DFT results

TaHf4S6Te4 (space group P-3m1), neutral interstitial Te (Te_i), supercell of 45 atoms by DFT-LDA => electronic DOS in a window of about ±0.4 eV centered on the Fermi energy 0.438 states/eV per atom
HfSSe (space group P21/m), isolated sheet, 1 monolayer by PW91 => IP 6.0 eV
CoMnVSc (space group P4mm) by GGA-PBEsol => lattice parameter a 2.924 Å, cell parameter along the c axis 6.054 Å, crystallographic density Dx 6.729 g/cm^3, mean nearest-neighbour distance 2.494 Å, closest atom–atom distance 2.408 Å
NbTaLi2O6 (space group R3), neutral Ta-site vacancy (V_Ta), supercell of 40 atoms by GGA-PBE => total spin magnetic moment of the cell 4.999 Bohr magnetons, largest on-site spin moment 0.821 Bohr magnetons
HfNF (space group Pmn21) by SevenNet-0 (machine-learned potential) => atomic volume 14 A^3/atom
B2 RuZr (space group Pm-3m), Pd on the Ru site (Pd_Ru), 1 out of 16 by r2SCAN meta-GGA => electronic DOS in a window of about ±0.4 eV centered on the Fermi energy 0.390 states/eV per atom
GeSi2O6 (space group C2), neutral Ge-site vacancy (V_Ge), supercell size: 36 atoms, reference: pure elements by SevenNet-0 (machine-learned potential) => energy of formation 12.5 eV
ScCsF4 (space group I-4m2), (100)-oriented surface, film thickness 4.1 Å by GGA-PBE => theoretical band gap 6.1 eV
zirconia (space group P42/nmc), neutral Zr-site vacancy (V_Zr), 24-atom supercell, O-rich conditions by GGA-PBEsol (remark: doubtful) => energy of formation 5.9 eV
GeSb2Se4 (space group R-3m), (11-20)-oriented surface, film thickness 5.8 Å by vdW-DF-C09 (remark: doubtful: it includes the strain energy of another functional's geometry) => E_surf 0.4 J m⁻²
titanium monosilicide (space group Cmmm) by PET-OMat-S (machine-learned potential) => formation enthalpy -0.5 eV/atom [experiment: TiSi (Pnma): formation enthalpy -159 kJ/mol]
Ga3PAs2 (space group Imm2), (100) surface, 5.9 Å film by r2SCAN meta-GGA => CBM depth below vacuum 4.8 eV
monoclinic InGaO3 (space group C2/m), (100) surface, 12.7 Å film by GGA-PBE => IP 6.8 eV
lanthanum lutetium oxide (space group P3m1), (11-20)-oriented surface, film thickness 5.6 Å by GGA-PBE => IP 4.1 eV
IrTaSi2 (space group Pmn21) by GGA-PBEsol => electronic DOS in a window of about ±0.2 eV centered on the Fermi energy 0.405 states/eV per atom
CoPd (space group P-3m1), (10-10) surface, 4.5 Å film by PET-OMat-S (machine-learned potential) => E_surf 1.5 J m⁻²